1. monoclinic VSbO5 [C2/c]: r2SCAN+U computed least direct gap 2.40 eV
2. tetragonal MgIn2SnSb4 [I-42m]: r2SCAN+rVV10 computed band gap 0.49 eV
3. triclinic Mo3(P2O7)2 [P-1]: r2SCAN+U bulk modulus 88 GPa
4. Hf5Zr3As2N8Te2 [P3m1], (0001) surface: r²SCAN surface energy 0.45 J/m2
5. cubic double perovskite strontium aluminum tantalate: r2SCAN, averaged at 300 K, over all directions mean hole mass 1.80 mₑ
6. trigonal IrPd8Au3Sb12 [P-31m], (2-1-12) facet: r²SCAN surface energy 0.61 J/m2
7. MnGa4Al [I4/mcm], (211) surface: r²SCAN (remark: perhaps lowered by a distortion) surface energy 0.88 J/m2
8. orthorhombic YMg7 [Cmcm], (130) facet: r²SCAN surface energy 0.75 J/m2
9. Ni2ZrSb [P63/mmc]: r²SCAN formation energy -0.59 eV/atom
10. tetragonal Tl2Ba3O6 [I4/mmm]: r²SCAN shear modulus 28 GPa, Young's modulus 76 GPa
11. monoclinic K8Ba8Nb8TeS31 [Pm]: HSEsol volume 28.4 Å³/atom
12. triclinic La8Sc8SbAsSe20Br2 [P1]: r²SCAN formation energy -2.07 eV/atom
13. tetragonal Si16BC14N [I-42m]: r²SCAN magnetic moment 0.00 μB/atom
14. monoclinic Zr3Ru2OsB3 [P2/m], (110) facet: r²SCAN surface energy 3.00 J/m2
15. orthorhombic CaRhO3 [Pnma]: r²SCAN bulk modulus 157 GPa
16. cubic SrTh3RuS3 [Pm-3m]: r2SCAN+rVV10 bulk modulus 93 GPa